DFT results

Si2CN4 [Aea2], Ir substitutional on Si (Ir_{Si}), Δμi = 0 for all elements, relative to the elemental phases by HSE06 (remark: a hybrid suits this metal reservoir poorly; not checked against measurements) → formation energy with Fermi level at valence band top (charge -3) 18.85 eV, formation energy with Fermi level at valence band top (charge -4) 24.27 eV
cubic Sc2O3 [Ia-3], Pt on Sc's site, on the 24d site with 6 O neighbours at a mean 2.12 Å, in the growth that favours it most, with chemical potentials relative to the elements of 0 eV for Pt and -8.01 eV for Sc by r2SCAN with HSE06 band edges (remark: not checked against measurements) → formation energy with Fermi level at valence band top (charge -3) 12.61 eV, formation energy with Fermi level in mid gap 1.59 eV
ScAl7N8 [Cm], Pt substitutional on Al (Pt_{Al}), ordered-alloy cell, site 2a, N coordination number 4, mean distance to these N atoms 1.91 Å, with elemental reference states as the atomic chemical potentials by HSE06 (remark: a hybrid suits this metal reservoir poorly; not checked against measurements) → formation energy with Fermi level at valence band top (charge -2) 13.04 eV, formation energy with Fermi level at valence band top (charge -3) 17.02 eV
ferroelectric LiNbO3 [R3c], Co substitutional on Nb (Co_{Nb}), at the chemical-potential limit giving the lowest formation energy, Δμ(Co) = -1.87 eV, Δμ(Nb) = -7.72 eV (elemental references) by r2SCAN with HSE06 band edges (remark: an unsure finite-size correction; not checked against measurements) → formation energy with Fermi level at valence band top (charge +5) -3.37 eV
In3AlAs4 [P-43m], Li interstitial (Li_{i}), ordered phase of the alloy, optimal growth conditions for incorporation, Li chemical potential -0.92 eV relative to its elemental reference by r2SCAN+rVV10 with HSE06 band edges (remark: a lower state may be missing; not checked against measurements) → formation energy with Fermi level at valence band top (charge +1) -0.61 eV, formation energy with Fermi level in mid gap -0.09 eV
GaAlSb2 [P-4m2], Pb substitutional on Ga (Pb_{Ga}), atomically ordered alloy, growth limit most favourable to defect formation, lead and gallium chemical potentials of -0.07 and -0.41 eV, respectively, measured from the elements by r2SCAN+rVV10 with HSE06 band edges (remark: not converged with the cell's size; not checked against measurements) → formation energy with Fermi level at valence band top (charge 0) 1.11 eV
orthorhombic Sb2Se3 [Pnma], Sn on Sb's site, on the 4c site with 5 Se neighbours at a mean 2.84 Å, in the growth that favours it most, with chemical potentials relative to the elements of -0.58 eV for Sn and -0.16 eV for Sb by r2SCAN+rVV10 with HSE06 band edges (remark: not checked against measurements) → formation energy with Fermi level at valence band top (charge -1) 0.98 eV, formation energy with Fermi level in mid gap 0.27 eV
α-quartz GeO2 [P3121], Sn on Ge's site, with the pure elements as reservoirs by HSE06 (remark: not checked against measurements) → formation energy with Fermi level at valence band top (charge +2) 0.44 eV
bromellite (BeO), Se substitutional on O (Se_{O}), at the chemical-potential limit giving the lowest formation energy, Δμ(Se) = 0 eV, Δμ(O) = -4.08 eV (elemental references) by r2SCAN with HSE06 band edges (remark: an unsure finite-size correction; not converged with the cell's size; not checked against measurements) → formation energy with Fermi level at valence band top (charge +6) -1.76 eV
MgZnO2 [Pmc21], Cr on Zn's site, an ordered alloy, in the growth that favours it most, with chemical potentials relative to the elements of -1.46 eV for Cr and 0 eV for Zn by r2SCAN with HSE06 band edges (remark: the host itself is unstable; the chemical potentials are unsure; not checked against measurements) → formation energy with Fermi level at valence band top (charge +1) -1.29 eV, formation energy with Fermi level at valence band top (charge 0) 2.25 eV
B1 PbSe, P substitutional on Se (P_{Se}), at the chemical-potential limit giving the lowest formation energy, Δμ(P) = -0.04 eV, Δμ(Se) = -1.31 eV (elemental references) by r2SCAN+rVV10 with HSE06 band edges (remark: not checked against measurements) → formation energy with Fermi level at valence band top (charge -1) 0.61 eV, formation energy with Fermi level in mid gap 0.25 eV
cadmoselite (CdSe), Pb substitutional on Cd (Pb_{Cd}), at the chemical-potential limit giving the lowest formation energy, Δμ(Pb) = -1.33 eV, Δμ(Cd) = -1.45 eV (elemental references) by r2SCAN+rVV10 with HSE06 band edges (remark: not checked against measurements) → formation energy with Fermi level at valence band top (charge +2) 0.06 eV, formation energy with Fermi level at valence band top (charge +1) 0.21 eV, formation energy with Fermi level at valence band top (charge 0) 0.86 eV, formation energy with Fermi level in mid gap 0.86 eV
B-Nb2O5, F interstitial (F_{i}), optimal growth conditions for doping, F at -2.84 eV on a chemical-potential scale where the pure element is 0 by r2SCAN with HSE06 band edges (remark: a lower state may be missing; the guest may have taken a host atom's site; not checked against measurements) → formation energy with Fermi level at valence band top (charge +4) -3.57 eV, formation energy with Fermi level at valence band top (charge +3) -2.41 eV, formation energy with Fermi level at valence band top (charge +2) -1.25 eV, formation energy with Fermi level at valence band top (charge +1) 0.70 eV, formation energy with Fermi level in mid gap 2.73 eV
As2Se3 [C2/m], Li interstitial (Li_{i}), optimal growth conditions for doping, Li at -2.15 eV on a chemical-potential scale where the pure element is 0 by r2SCAN+rVV10 with HSE06 band edges (remark: a lower state may be missing; not checked against measurements) → formation energy with Fermi level at valence band top (charge +1) -0.03 eV, formation energy with Fermi level in mid gap 0.50 eV
Ga7AlAs8 [F-43m], Fe substitutional on Al (Fe_{Al}), atomically ordered alloy, growth limit most favourable to defect formation, iron and aluminum chemical potentials of -0.04 and -1.07 eV, respectively, measured from the elements by r2SCAN with HSE06 band edges (remark: the defect may not keep this charge in a larger cell; not checked against measurements) → formation energy with Fermi level at valence band top (charge +1) 0.96 eV
InAl3As4 [P-43m], Na substitutional on Al (Na_{Al}), atomically ordered alloy, growth limit most favourable to defect formation, sodium and aluminum chemical potentials of -0.92 and -1.14 eV, respectively, measured from the elements by r2SCAN with HSE06 band edges + a polaron self-interaction correction (remark: not converged with the cell's size; not checked against measurements) → formation energy with Fermi level at valence band top (charge -1) 2.98 eV